DFT results

Compound & Case & Theory & Remark & Mean absolute nuclear quadrupole coupling constant C_Q of indium-115 across the 9 sites with 5 bonded oxygen neighbours [MHz] \\
\hline
amorphous phase of InGaZnO4 (3 K/ps quench) & metal with a share of the trapped electrons at an O vacancy (charge 0) & LAK on r2SCAN geometries & such values missed their lab check, which had only other elements; a learned potential made the glass; some sites may ionize in a larger cell; some sites include a lasting rearrangement of the glass & 221 \\